DFT results

Calculations on Ge substituting for Ga in InGaAs2 (P3m1) (under -1.5% of biaxial strain in the (0001) plane, 1 in 9) with PBE (remark: doubtful) yield a ΔE_sub of 1.1 eV. With r2SCAN, we obtain for substitutional H on the O site (site 3 of 3) in TiO2 (C222_1) (sublattice concentration 1/24) (remark: doubtful: it includes the strain energy of another functional's geometry) a ΔE_sub of 5.7 eV. With PBE, we obtain for substitutional K on the La site (8-fold site) in La5Pb3 (P6_3/mcm) (sublattice concentration 1/20) a ΔE_sub of 1.2 eV. Calculations on Hg substituting for Cd in CdAl2Se4 (I41/amd) (1 in 4) with vdW-DF-cx (remark: doubtful: it includes the strain energy of another functional's geometry) yield a ΔE_sub of 0.8 eV. Calculations on substitutional As on the Se site (site 1 of 3) in ordered GaTe0.25Se0.75 (P3m1) (1-in-12 doping, with +2.4% equibiaxial strain parallel to (0001)) with MACE-MPA-0+D3(BJ) (machine-learned potential) yield a ΔE_sub of 1.2 eV. With LAK, we obtain for substitutional Sb on the Ge site (site 3 of 4) in Ge2Si (P-1) (sublattice concentration 1/16) (remark: doubtful: it includes the strain energy of another functional's geometry) a ΔE_sub of 1.1 eV. With PBEsol, we obtain for substitutional B on the Si site (site 1 of 2) in ordered Si0.75Ge0.25O2 (C2) (sublattice concentration 1/12) a ΔE_sub of 4.1 eV. Calculations on As substituting for Se (site 1 of 2) in Cd3Se2Te (P3m1) (1 in 18) with r²SCAN+D4 (remark: doubtful: it includes the strain energy of another functional's geometry) yield a ΔE_sub of 2.0 eV. Calculations on substitutional Sb on the Mo site in TiNb2MoN4 (P-6m2) (sublattice concentration 1/4) with r2SCAN yield a ΔE_sub of 5.4 eV. With r2SCAN, we obtain for substitutional Br on the S site in SrS2 (I4/mcm) (sublattice concentration 1/16) a ΔE_sub of 0.4 eV. Calculations on substitutional Sb on the Te site in Hf3SSe4Te (P3m1) (sublattice concentration 1/4) with PET-OMat-S (machine-learned potential) (remark: doubtful: it includes the strain energy of another functional's geometry) yield a ΔE_sub of 1.3 eV. With PBE, we obtain for substitutional Cu on the Zn site in ordered Mg0.75Zn0.25O (P2/m) (sublattice concentration 1/4) a ΔE_sub of 2.0 eV. With PBE, we obtain for Zr substituting for Sc (site 1 of 2) in GaSc3O6 (R-3) (1 in 12) a ΔE_sub of 1.9 eV. With r2SCAN, we obtain for substitutional Mn on the Fe site in ScBi2FeO6 (R3) (sublattice concentration 1/4) (remark: not the ground state; doubtful: it includes the strain energy of another functional's geometry) a ΔE_sub of -0.9 eV. With r²SCAN+D3(BJ)-ATM, we obtain for substitutional In on the Au site in Mo6IrAu (Pm-3) (sublattice concentration 1/4) a ΔE_sub of -0.1 eV. Calculations on substitutional W on the Ti site in TiMoAl6 (P4/mmm) (1-in-4 doping, with -1.2% equibiaxial strain parallel to (001)) with PET-OMAD-S (machine-learned potential) yield a ΔE_sub of 1.0 eV. Calculations on substitutional Pb on the Al site (next to 3 Al and 11 Li) in Li5Al4 (C2/m) (sublattice concentration 1/32) with PET-MAD-S 1.6 (machine-learned potential) yield a ΔE_sub of -0.1 eV. With PBEsol, we obtain for In substituting for Al (site 3 of 3) in BaSrAl8 (C2/m) (1 in 24) a ΔE_sub of -0.1 eV. Calculations on Br substituting for Te (site 2 of 2) in Cd6SSe3Te2 (P3m1) (1 in 6) with optB88-vdW (remark: doubtful: it includes the strain energy of another functional's geometry) yield a ΔE_sub of -0.4 eV. Calculations on substitutional As on the Ge site in ordered PtGe0.5Si0.5 (Pmc2_1) (sublattice concentration 1/8) with PBEsol yield a ΔE_sub of 0.8 eV. Calculations on substitutional O on the N site in Ta2CN (Pmma) (sublattice concentration 1/8) with LDA yield a ΔE_sub of -1.4 eV. With PBEsol, we obtain for substitutional Mo on the Re site in TaRe2 (I4/mmm) (sublattice concentration 1/18) (remark: doubtful) a ΔE_sub of -0.4 eV. With optB88-vdW, we obtain for substitutional Y on the Zr site in rutile-type ZrO2 (sublattice concentration 1/8) (remark: doubtful: it includes the strain energy of another functional's geometry) a ΔE_sub of 2.3 eV. Calculations on In substituting for Li in beta-LiAl (Fd-3m) (1 in 16) with PET-MAD-S 1.6 (machine-learned potential) yield a ΔE_sub of 1.4 eV. Calculations on substitutional Ag on the Cu site in RbCuHfN2 (P-4m2) (sublattice concentration 1/6) with PBE yield a ΔE_sub of 1.4 eV. Calculations on Ti substituting for Zr (site 2 of 2) in Zr3Ta2C5 (C2/m) (1 in 9) with PET-MAD-S 1.6 (machine-learned potential) yield a ΔE_sub of 0.3 eV. With optB88-vdW, we obtain for Nb substituting for Zr in Sr2ZrTiO6 (I4/m) (1 in 4) (remark: doubtful: it includes the strain energy of another functional's geometry) a ΔE_sub of 2.2 eV. Calculations on substitutional Bi on the S site in ordered SnS0.5Se1.5 (P3m1) (sublattice concentration 1/4) with r2SCAN (remark: doubtful: it includes the strain energy of another functional's geometry) yield a ΔE_sub of 1.9 eV. Calculations on substitutional Cd on the Na site (site 4 of 6) in Na3WN3 (Cc) (sublattice concentration 1/12) with optB88-vdW (remark: doubtful: it includes the strain energy of another functional's geometry) yield a ΔE_sub of 1.7 eV. With rev-vdW-DF2, we obtain for substitutional As on the Se site (next to 3 W) in ordered Mo0.5W0.5Se2 (P-6m2) (sublattice concentration 1/16) (remark: doubtful: it includes the strain energy of another functional's geometry) a ΔE_sub of 1.5 eV. With PBE, we obtain for Ti substituting for Mo in WMoN2 (P63/mmc) (1 in 8) a ΔE_sub of -2.8 eV. With PET-MAD-S 1.6 (machine-learned potential), we obtain for substitutional As on the Si site in TaSi2 (P3_212) (sublattice concentration 1/18) a ΔE_sub of 0.4 eV.